DFT results

| compound | space group | method | cell volume per atom [Å3/atom] |
|---|---|---|---|
| ordered Ge0.25Si0.75 | No. 115 | GFN1-xTB (tight binding) | 22.6 |